{"formula": "LaYS3", "sg": "P21/m", "case": "(001) surface, 15.6 Å film", "xc": "PBEsol", "ionisation energy [eV]": 5.7}